Relaxed structures from a DFT study of these cases:
- a Ge vacancy with added H near the interface of pseudomorphic Si0.5Ge0.5 on Si(001)
- a Ge vacancy near the interface of pseudomorphic Si0.5Ge0.5 on Si(001)

They can include metastable forms and reference structures, such as a clean host or a free molecule. Learned potentials proposed many of the starting structures, and made any amorphous part.

A periodic cell (Ge59HSi180, net moment 1 μB), relaxed in r2SCAN:
240
Lattice="12.174 0 0 0 12.174 0 0 0 33.1968" pbc="T T T"
Ge 7.909 0.592 0.701
Si 11.587 1.816 0.689
Si 3.04 3.02 0.742
Si 6.671 4.265 0.683
Ge 10.34 5.471 0.68
Ge 1.827 6.671 0.724
Si 5.461 7.962 0.695
Ge 9.113 9.161 0.712
Ge 0.625 10.309 0.711
Si 4.265 11.571 0.733
Ge 0.021 0.017 2.123
Si 3.646 1.202 2.12
Ge 7.248 2.449 2.114
Ge 10.99 3.627 2.11
Si 2.406 4.817 2.117
Ge 6.07 6.11 2.062
Ge 9.779 7.317 2.14
Si 1.224 8.496 2.135
Si 4.888 9.759 2.1
Si 8.475 10.958 2.137
Si 1.858 0.606 3.526
Si 5.442 1.785 3.517
Ge 9.12 3.041 3.529
Si 0.621 4.256 3.527
Ge 4.22 5.478 3.499
Ge 7.892 6.731 3.537
Si 11.629 7.879 3.526
Ge 3.055 9.15 3.515
Si 6.673 10.355 3.516
Ge 10.313 11.553 3.517
Ge 1.216 2.422 4.945
Ge 4.855 3.618 4.927
Si 0.018 6.064 4.893
Si 3.65 7.309 4.904
Si 7.278 8.563 4.911
Ge 10.985 9.698 4.917
Si 2.458 10.994 4.921
Si 6.062 12.161 4.901
Ge 9.713 1.207 4.994
Ge 8.49 4.874 4.969
Si 7.832 0.601 6.317
Si 6.667 4.221 6.341
Ge 10.389 5.476 6.35
Ge 1.843 6.669 6.304
Ge 5.47 7.902 6.308
Ge 9.116 9.092 6.336
Si 4.255 11.59 6.294
Si 11.565 1.812 6.373
Si 3.04 3.049 6.351
Ge 0.635 10.405 6.35
Si 7.221 2.4 7.682
Si 10.98 3.622 7.724
Si 2.483 4.857 7.713
Ge 4.843 9.773 7.721
Ge 8.538 10.992 7.734
Si 12.168 0.034 7.787
Ge 3.633 1.218 7.753
Ge 6.089 6.042 7.766
Si 9.72 7.277 7.766
Ge 1.193 8.505 7.757
Ge 9.079 2.989 9.023
Si 5.467 1.857 9.144
Ge 0.657 4.258 9.105
Si 4.239 5.446 9.149
Si 7.937 6.67 9.136
Si 10.373 11.55 9.15
Si 1.787 0.642 9.17
Ge 11.515 7.884 9.211
Ge 3.016 9.162 9.196
Ge 6.7 10.351 9.165
Ge 9.728 1.21 10.539
Si 4.818 3.638 10.532
Ge 8.539 4.817 10.509
Si 2.379 11.027 10.542
Ge 6.101 0.053 10.575
Si 1.216 2.461 10.568
Si 0.015 6.019 10.574
Ge 3.645 7.264 10.584
Ge 7.323 8.467 10.575
Si 10.908 9.754 10.568
Si 3.019 3.074 11.947
Ge 6.67 4.19 11.934
Ge 0.527 10.522 11.947
Si 7.95 0.565 11.992
Ge 11.434 2.215 11.955
Ge 10.487 5.025 11.954
Si 1.783 6.684 11.961
Si 5.487 7.868 11.969
Si 9.171 9.037 11.972
Ge 4.202 11.617 11.951
Si 3.633 1.285 13.344
Ge 9.776 7.076 13.334
Ge 1.18 8.572 13.325
Ge 4.883 9.728 13.327
Si 8.586 10.9 13.341
Si 12.066 0.241 13.36
Si 7.355 2.391 13.358
Si 2.402 4.881 13.36
Ge 6.061 6.049 13.401
H 11.602 3.865 14.197
Ge 1.8 0.665 14.727
Si 10.354 11.588 14.733
Ge 5.485 1.837 14.761
Si 9.092 3.067 14.761
Si 4.203 5.454 14.784
Si 7.923 6.627 14.772
Ge 11.536 7.923 14.782
Ge 3.051 9.093 14.776
Ge 6.74 10.371 14.752
Si 0.684 4.3 14.859
Ge 9.727 1.239 16.143
Si 10.945 9.791 16.148
Si 6.094 0.007 16.174
Ge 1.261 2.474 16.243
Si 4.877 3.677 16.169
Si 8.524 4.848 16.162
Ge 0.042 6.109 16.236
Si 3.658 7.263 16.182
Ge 7.335 8.484 16.16
Ge 2.429 10.974 16.169
Si 6.697 4.272 17.538
Si 5.471 7.894 17.543
Si 9.161 9.152 17.546
Si 0.581 10.354 17.547
Si 4.287 11.58 17.55
Si 7.891 0.613 17.557
Si 11.559 1.837 17.572
Si 3.115 3.061 17.597
Si 10.329 5.465 17.554
Si 1.876 6.719 17.606
Si 12.168 0.005 18.916
Si 3.683 1.217 18.934
Si 7.299 2.446 18.909
Si 10.949 3.657 18.928
Si 2.463 4.878 18.947
Si 6.092 6.089 18.918
Si 9.751 7.312 18.903
Si 1.225 8.547 18.926
Si 4.874 9.737 18.898
Si 8.52 10.962 18.912
Si 1.832 0.613 20.27
Si 5.495 1.831 20.296
Si 9.123 3.047 20.281
Si 0.615 4.264 20.278
Si 4.281 5.487 20.302
Si 7.921 6.709 20.269
Si 11.573 7.912 20.275
Si 3.053 9.151 20.279
Si 6.696 10.345 20.271
Si 10.344 11.571 20.278
Si 9.737 1.221 21.641
Si 1.222 2.437 21.636
Si 8.524 4.88 21.635
Si 0.008 6.09 21.64
Si 3.659 7.32 21.643
Si 7.308 8.525 21.639
Si 10.957 9.741 21.634
Si 2.442 10.97 21.642
Si 6.098 12.171 21.642
Si 4.881 3.657 21.655
Si 7.919 0.607 23.006
Si 11.568 1.829 22.997
Si 3.046 3.047 23.001
Si 6.706 4.268 23.008
Si 10.353 5.482 22.997
Si 1.832 6.703 23
Si 5.484 7.921 23.003
Si 9.134 9.133 23
Si 0.611 10.352 22.995
Si 4.268 11.574 23.002
Si 0.001 0.003 24.359
Si 3.657 1.224 24.362
Si 7.312 2.437 24.363
Si 10.96 3.655 24.359
Si 2.438 4.874 24.36
Si 6.091 6.093 24.365
Si 9.742 7.306 24.361
Si 1.218 8.528 24.36
Si 4.873 9.746 24.362
Si 8.527 10.956 24.365
Si 1.828 0.614 25.718
Si 5.483 1.83 25.721
Si 9.137 3.043 25.724
Si 0.611 4.267 25.72
Si 4.264 5.479 25.722
Si 7.918 6.697 25.724
Si 11.567 7.918 25.723
Si 3.045 9.134 25.718
Si 6.699 10.349 25.723
Si 10.352 11.567 25.724
Si 6.089 0.002 27.081
Si 9.743 1.218 27.087
Si 1.22 2.441 27.08
Si 4.874 3.653 27.083
Si 8.524 4.868 27.085
Si 0 6.091 27.085
Si 3.65 7.306 27.078
Si 7.306 8.522 27.084
Si 10.957 9.742 27.086
Si 2.437 10.961 27.077
Si 7.912 0.61 28.443
Si 11.572 1.829 28.444
Si 3.047 3.047 28.442
Si 6.699 4.257 28.447
Si 10.349 5.478 28.446
Si 1.827 6.701 28.445
Si 5.476 7.907 28.437
Si 9.128 9.133 28.446
Si 0.614 10.354 28.439
Si 4.261 11.567 28.439
Si 0.013 0.004 29.804
Si 3.651 1.218 29.802
Si 7.301 2.429 29.811
Si 10.961 3.651 29.808
Si 2.439 4.873 29.804
Si 6.08 6.082 29.803
Si 9.73 7.303 29.804
Si 1.218 8.531 29.802
Si 4.868 9.735 29.791
Si 8.52 10.961 29.807
Si 1.837 0.605 31.176
Si 5.467 1.827 31.173
Si 9.132 3.036 31.165
Si 0.619 4.254 31.164
Si 4.259 5.477 31.176
Si 7.899 6.695 31.164
Si 11.56 7.918 31.152
Si 3.049 9.132 31.162
Si 6.684 10.348 31.157
Si 10.357 11.572 31.155
Si 9.767 1.219 32.526
Si 1.234 2.433 32.54
Si 4.845 3.646 32.546
Si 8.485 4.854 32.512
Si 0.002 6.091 32.494
Si 3.665 7.316 32.527
Si 7.277 8.522 32.518
Si 10.954 9.745 32.506
Si 2.471 10.956 32.534
Si 6.056 12.163 32.52

A periodic cell (Ge59HSi180, charge -1), relaxed in r2SCAN:
240
Lattice="12.174 0 0 0 12.174 0 0 0 33.1968" pbc="T T T"
Ge 7.907 0.588 0.707
Si 11.586 1.81 0.693
Si 3.038 3.013 0.748
Si 6.669 4.26 0.686
Ge 10.339 5.465 0.682
Ge 1.827 6.665 0.727
Si 5.461 7.957 0.698
Ge 9.114 9.155 0.712
Ge 0.626 10.303 0.716
Si 4.265 11.565 0.739
Ge 0.019 0.009 2.129
Si 3.643 1.193 2.13
Ge 7.245 2.445 2.122
Ge 10.988 3.62 2.115
Si 2.405 4.811 2.124
Ge 6.067 6.102 2.067
Ge 9.777 7.309 2.142
Si 1.224 8.486 2.141
Si 4.888 9.751 2.107
Si 8.479 10.949 2.139
Si 1.855 0.591 3.539
Si 5.439 1.779 3.528
Ge 9.119 3.031 3.538
Si 0.619 4.246 3.534
Ge 4.219 5.47 3.51
Ge 7.892 6.717 3.541
Si 11.627 7.867 3.53
Ge 3.057 9.135 3.524
Si 6.681 10.341 3.519
Ge 10.314 11.54 3.526
Ge 4.851 3.611 4.944
Si 0.013 6.053 4.901
Si 3.648 7.296 4.923
Si 7.281 8.545 4.918
Ge 10.983 9.68 4.927
Si 2.452 10.972 4.934
Si 6.072 12.148 4.9
Ge 9.715 1.196 5.003
Ge 1.213 2.411 4.954
Ge 8.491 4.863 4.98
Si 7.835 0.589 6.327
Ge 1.834 6.654 6.318
Ge 5.477 7.883 6.322
Ge 9.116 9.066 6.348
Si 4.265 11.57 6.285
Si 11.566 1.798 6.386
Si 3.031 3.041 6.367
Si 6.67 4.208 6.356
Ge 10.389 5.459 6.366
Ge 0.629 10.371 6.371
Ge 3.652 1.194 7.736
Si 7.237 2.39 7.698
Si 10.981 3.605 7.742
Si 2.455 4.844 7.737
Ge 4.843 9.759 7.726
Ge 8.542 10.971 7.734
Si 12.171 0.013 7.79
Ge 6.095 6.025 7.79
Si 9.721 7.255 7.792
Ge 1.168 8.466 7.797
Si 1.819 0.607 9.145
Si 5.471 1.848 9.142
Ge 9.091 2.974 9.055
Ge 0.638 4.231 9.153
Si 4.226 5.435 9.151
Si 7.946 6.646 9.173
Ge 3.015 9.139 9.199
Ge 6.7 10.347 9.171
Si 10.372 11.529 9.151
Ge 11.5 7.811 9.282
Si 1.237 2.388 10.544
Si 4.803 3.628 10.524
Si 2.389 11.005 10.539
Ge 6.115 0.057 10.583
Ge 9.768 1.187 10.551
Ge 8.548 4.795 10.562
Ge 3.627 7.245 10.592
Ge 7.317 8.465 10.583
Si 10.907 9.733 10.573
Si 12.109 5.92 10.694
Si 3.015 3.05 11.933
Ge 6.635 4.19 11.926
Ge 0.541 10.488 11.948
Ge 4.207 11.615 11.947
Si 7.958 0.609 11.999
Ge 11.497 2.188 11.952
Si 1.763 6.65 11.973
Si 5.473 7.867 11.97
Si 9.153 9.074 11.985
Ge 10.386 4.905 12.183
Si 12.087 0.212 13.325
Si 3.643 1.283 13.342
Ge 9.743 7.12 13.331
Ge 1.18 8.547 13.325
Ge 4.883 9.732 13.327
Si 8.581 10.941 13.337
Si 7.365 2.439 13.373
Si 2.425 4.862 13.357
Ge 6.066 6.061 13.401
H 11.664 3.782 14.188
Si 9.208 3.301 14.544
Ge 1.802 0.666 14.714
Ge 6.735 10.402 14.746
Si 10.356 11.637 14.716
Ge 5.491 1.857 14.75
Si 4.212 5.461 14.781
Si 7.909 6.677 14.786
Ge 11.513 7.953 14.776
Ge 3.047 9.097 14.77
Si 0.716 4.292 14.855
Ge 9.743 1.392 16.005
Si 8.498 4.864 16.138
Si 10.94 9.833 16.138
Si 6.099 0.039 16.167
Ge 1.284 2.476 16.245
Si 4.88 3.688 16.168
Ge 0.022 6.113 16.206
Si 3.652 7.27 16.176
Ge 7.316 8.522 16.163
Ge 2.434 10.985 16.161
Si 7.934 0.685 17.482
Si 11.546 1.867 17.531
Si 6.695 4.298 17.532
Si 10.308 5.482 17.529
Si 5.459 7.916 17.542
Si 9.158 9.183 17.534
Si 0.578 10.379 17.537
Si 4.292 11.599 17.541
Si 3.125 3.073 17.599
Si 1.857 6.728 17.586
Si 12.158 0.038 18.891
Si 3.687 1.231 18.931
Si 7.303 2.466 18.889
Si 10.947 3.68 18.905
Si 2.458 4.894 18.936
Si 6.085 6.107 18.911
Si 9.747 7.333 18.884
Si 1.217 8.562 18.909
Si 4.869 9.759 18.893
Si 8.528 11.019 18.867
Si 6.707 10.38 20.24
Si 1.823 0.635 20.254
Si 5.504 1.846 20.283
Si 9.125 3.067 20.264
Si 0.608 4.281 20.265
Si 4.274 5.507 20.293
Si 7.92 6.728 20.255
Si 11.567 7.929 20.262
Si 3.045 9.168 20.267
Si 10.342 11.595 20.259
Si 6.1 0.014 21.631
Si 9.736 1.241 21.628
Si 1.218 2.455 21.625
Si 4.881 3.672 21.641
Si 8.524 4.897 21.622
Si 0.004 6.107 21.629
Si 3.653 7.338 21.634
Si 7.31 8.553 21.614
Si 10.953 9.761 21.617
Si 2.432 10.988 21.628
Si 7.92 0.621 22.996
Si 11.566 1.844 22.988
Si 3.045 3.061 22.989
Si 6.706 4.283 22.995
Si 10.35 5.496 22.988
Si 1.828 6.717 22.992
Si 5.486 7.942 22.985
Si 9.133 9.149 22.987
Si 0.605 10.367 22.984
Si 4.264 11.588 22.987
Si 4.87 9.759 24.35
Si 12.171 0.016 24.351
Si 3.654 1.236 24.351
Si 7.31 2.45 24.353
Si 10.958 3.669 24.352
Si 2.436 4.887 24.35
Si 6.09 6.11 24.35
Si 9.74 7.32 24.35
Si 1.213 8.541 24.351
Si 8.525 10.969 24.357
Si 1.827 0.623 25.71
Si 5.481 1.84 25.712
Si 9.135 3.053 25.717
Si 0.61 4.277 25.713
Si 4.263 5.491 25.711
Si 7.916 6.708 25.716
Si 11.563 7.928 25.716
Si 3.043 9.144 25.709
Si 6.696 10.359 25.715
Si 10.349 11.576 25.719
Si 6.086 0.011 27.075
Si 9.741 1.227 27.083
Si 1.218 2.449 27.075
Si 4.872 3.663 27.075
Si 8.522 4.877 27.078
Si 12.172 6.1 27.079
Si 3.648 7.314 27.071
Si 7.302 8.531 27.077
Si 10.954 9.75 27.083
Si 2.435 10.969 27.07
Si 7.91 0.614 28.44
Si 11.571 1.833 28.441
Si 3.046 3.052 28.437
Si 6.697 4.261 28.442
Si 10.347 5.482 28.442
Si 1.826 6.705 28.44
Si 5.474 7.912 28.433
Si 9.125 9.138 28.443
Si 0.613 10.358 28.436
Si 4.259 11.572 28.434
Si 0.011 0.007 29.803
Si 3.649 1.222 29.8
Si 7.298 2.432 29.809
Si 10.958 3.654 29.805
Si 2.437 4.877 29.801
Si 6.077 6.085 29.8
Si 9.728 7.306 29.801
Si 1.217 8.534 29.8
Si 4.866 9.738 29.788
Si 8.517 10.965 29.806
Si 1.837 0.605 31.177
Si 5.465 1.826 31.173
Si 9.13 3.035 31.164
Si 0.618 4.253 31.163
Si 4.257 5.476 31.176
Si 7.897 6.694 31.163
Si 11.56 7.917 31.15
Si 3.048 9.132 31.162
Si 6.682 10.348 31.157
Si 10.356 11.572 31.155
Si 9.764 1.217 32.528
Si 1.232 2.431 32.542
Si 4.841 3.642 32.548
Si 8.482 4.852 32.513
Si 0.001 6.088 32.494
Si 3.664 7.314 32.528
Si 7.275 8.521 32.519
Si 10.955 9.742 32.506
Si 2.47 10.954 32.537
Si 6.055 12.161 32.524

A periodic cell (Ge59HSi180, charge -3), relaxed in r2SCAN:
240
Lattice="12.174 0 0 0 12.174 0 0 0 33.1968" pbc="T T T"
Ge 7.909 0.588 0.707
Si 11.587 1.811 0.694
Si 3.039 3.014 0.748
Si 6.669 4.259 0.69
Ge 10.34 5.465 0.685
Ge 1.829 6.664 0.732
Si 5.462 7.958 0.702
Ge 9.117 9.155 0.714
Ge 0.627 10.304 0.719
Si 4.266 11.567 0.742
Ge 0.022 0.012 2.132
Si 3.646 1.197 2.132
Ge 7.247 2.444 2.125
Ge 10.99 3.62 2.119
Si 2.407 4.809 2.129
Ge 6.067 6.103 2.07
Ge 9.778 7.31 2.148
Si 1.226 8.487 2.145
Si 4.89 9.754 2.112
Si 8.482 10.95 2.14
Si 1.86 0.6 3.539
Si 5.442 1.779 3.53
Ge 9.122 3.033 3.543
Si 0.62 4.248 3.54
Ge 4.221 5.469 3.518
Ge 7.892 6.718 3.546
Si 11.63 7.869 3.535
Ge 3.058 9.138 3.529
Si 6.686 10.345 3.521
Ge 10.315 11.543 3.528
Si 0.015 6.055 4.908
Si 3.646 7.297 4.928
Si 7.284 8.549 4.92
Ge 10.987 9.685 4.929
Si 2.457 10.983 4.93
Si 6.08 12.151 4.903
Ge 9.72 1.198 5.009
Ge 1.216 2.415 4.961
Ge 4.857 3.608 4.952
Ge 8.494 4.865 4.986
Si 7.84 0.597 6.336
Ge 1.836 6.655 6.33
Ge 5.477 7.887 6.323
Ge 9.118 9.072 6.349
Si 4.272 11.577 6.282
Si 11.569 1.804 6.394
Si 3.035 3.043 6.374
Si 6.677 4.208 6.366
Ge 10.391 5.462 6.376
Ge 0.636 10.386 6.368
Ge 3.66 1.194 7.739
Si 7.255 2.398 7.717
Si 2.452 4.838 7.75
Ge 4.847 9.767 7.727
Ge 8.549 10.978 7.74
Si 0 0.019 7.799
Si 10.984 3.608 7.753
Ge 6.093 6.03 7.789
Si 9.72 7.263 7.792
Ge 1.173 8.485 7.792
Si 5.477 1.853 9.146
Ge 9.106 2.99 9.087
Si 1.826 0.612 9.151
Ge 0.636 4.223 9.171
Si 4.231 5.431 9.155
Si 7.941 6.649 9.17
Ge 3.021 9.141 9.202
Ge 6.702 10.356 9.173
Si 10.373 11.543 9.165
Ge 11.511 7.828 9.265
Si 4.817 3.629 10.537
Si 2.388 11.001 10.544
Ge 6.121 0.065 10.589
Ge 9.795 1.195 10.577
Si 1.224 2.371 10.564
Ge 8.58 4.838 10.576
Ge 3.633 7.243 10.595
Ge 7.319 8.474 10.582
Si 10.909 9.739 10.57
Si 12.099 5.943 10.669
Si 3.018 3.037 11.931
Ge 6.663 4.202 11.93
Ge 4.211 11.612 11.948
Si 7.961 0.631 12.004
Ge 11.516 2.172 12.021
Si 1.765 6.631 11.958
Si 5.479 7.866 11.97
Si 9.146 9.111 11.987
Ge 0.549 10.451 11.957
Ge 10.416 4.971 12.208
Si 12.101 0.165 13.316
Si 3.645 1.276 13.347
Si 2.418 4.843 13.348
Ge 9.72 7.161 13.312
Ge 1.185 8.514 13.321
Ge 4.884 9.727 13.328
Si 8.579 10.964 13.336
Si 7.384 2.453 13.389
Ge 6.069 6.061 13.405
H 11.625 3.774 14.206
Si 9.251 3.267 14.568
Ge 1.801 0.646 14.713
Ge 5.503 1.848 14.743
Ge 6.739 10.394 14.746
Si 10.364 11.625 14.721
Si 0.698 4.279 14.841
Si 4.207 5.451 14.774
Si 7.917 6.671 14.787
Ge 11.504 7.945 14.771
Ge 3.047 9.082 14.768
Ge 9.729 1.361 16.032
Si 8.505 4.843 16.128
Si 10.939 9.82 16.137
Si 6.097 0.028 16.168
Ge 1.274 2.467 16.234
Si 4.88 3.678 16.163
Ge 0.014 6.101 16.201
Si 3.652 7.258 16.175
Ge 7.313 8.509 16.166
Ge 2.435 10.97 16.164
Si 7.933 0.652 17.492
Si 11.544 1.852 17.534
Si 6.699 4.295 17.525
Si 10.304 5.468 17.528
Si 5.455 7.907 17.546
Si 9.157 9.169 17.536
Si 0.576 10.368 17.538
Si 4.291 11.585 17.544
Si 3.12 3.061 17.587
Si 1.852 6.718 17.579
Si 12.159 0.026 18.895
Si 3.683 1.221 18.927
Si 7.304 2.455 18.88
Si 10.947 3.668 18.904
Si 2.455 4.883 18.929
Si 6.081 6.095 18.912
Si 9.745 7.318 18.884
Si 1.216 8.55 18.908
Si 4.867 9.746 18.898
Si 8.521 10.996 18.878
Si 1.823 0.624 20.256
Si 5.504 1.837 20.276
Si 9.123 3.056 20.261
Si 0.608 4.27 20.263
Si 4.269 5.499 20.291
Si 7.918 6.717 20.255
Si 11.565 7.918 20.261
Si 3.042 9.158 20.27
Si 6.702 10.362 20.253
Si 10.341 11.582 20.261
Si 6.096 0.005 21.63
Si 9.734 1.231 21.628
Si 1.218 2.445 21.626
Si 4.879 3.662 21.636
Si 8.523 4.886 21.62
Si 0.004 6.096 21.628
Si 3.649 7.328 21.636
Si 7.307 8.536 21.622
Si 10.952 9.749 21.62
Si 2.431 10.978 21.631
Si 7.917 0.613 22.995
Si 11.564 1.836 22.988
Si 3.046 3.052 22.988
Si 6.704 4.274 22.993
Si 10.35 5.486 22.987
Si 1.825 6.71 22.993
Si 5.483 7.929 22.988
Si 9.132 9.138 22.989
Si 0.603 10.359 22.987
Si 4.262 11.579 22.989
Si 2.436 4.878 24.349
Si 12.169 0.008 24.352
Si 3.653 1.227 24.354
Si 7.307 2.442 24.353
Si 10.957 3.66 24.352
Si 6.088 6.099 24.354
Si 9.739 7.311 24.352
Si 1.211 8.533 24.353
Si 4.87 9.75 24.351
Si 8.524 10.96 24.356
Si 1.825 0.617 25.712
Si 5.48 1.832 25.715
Si 9.133 3.046 25.717
Si 0.61 4.27 25.714
Si 4.262 5.483 25.713
Si 7.915 6.7 25.718
Si 11.563 7.921 25.719
Si 3.043 9.138 25.71
Si 6.696 10.351 25.717
Si 10.347 11.571 25.72
Si 6.087 0.003 27.076
Si 9.739 1.221 27.083
Si 1.217 2.443 27.076
Si 4.87 3.655 27.077
Si 8.521 4.87 27.08
Si -0.001 6.093 27.08
Si 3.648 7.308 27.072
Si 7.302 8.524 27.079
Si 10.953 9.744 27.084
Si 2.434 10.963 27.072
Si 7.91 0.61 28.442
Si 11.569 1.829 28.441
Si 3.045 3.047 28.44
Si 6.696 4.257 28.443
Si 10.347 5.478 28.442
Si 1.827 6.701 28.441
Si 5.474 7.908 28.434
Si 9.125 9.134 28.445
Si 0.612 10.355 28.437
Si 4.259 11.567 28.436
Si 0.011 0.004 29.804
Si 3.649 1.217 29.802
Si 7.297 2.428 29.811
Si 10.957 3.65 29.807
Si 2.438 4.873 29.804
Si 6.078 6.08 29.802
Si 9.729 7.301 29.803
Si 1.218 8.53 29.801
Si 4.866 9.734 29.791
Si 8.518 10.96 29.809
Si 1.836 0.603 31.179
Si 5.465 1.824 31.175
Si 9.129 3.033 31.167
Si 0.617 4.251 31.166
Si 4.26 5.474 31.18
Si 7.897 6.692 31.166
Si 11.562 7.914 31.152
Si 3.048 9.131 31.165
Si 6.683 10.346 31.161
Si 10.357 11.57 31.157
Si 9.766 1.215 32.529
Si 1.233 2.43 32.544
Si 8.482 4.85 32.516
Si 0.002 6.086 32.498
Si 3.666 7.313 32.531
Si 7.276 8.519 32.522
Si 10.958 9.74 32.507
Si 2.471 10.954 32.539
Si 6.054 12.159 32.526
Si 4.843 3.641 32.55
